DFT results

Q: What does r2SCAN+rVV10 give for the etch step (*NH)3SiF + H(g) → (*NH)2SiF• + *NH2 (H• breaking the Si-N back bond, from the N side; NH in place of three of the site's O neighbours) on α-cristobalite SiO2(101) with a single-silanol density of 4.9 × 10^14 cm⁻² (1.63 nm² cell) (remark: the saddle covers only part of the step)?
A: The r(N-H) at the TS, bond formed is 1.04 angstrom, the silicon-nitrogen distance in the transition-state geometry, for the bond that breaks is 1.89 angstrom and the lower bound on the imaginary frequency of the transition state is 167 cm-1.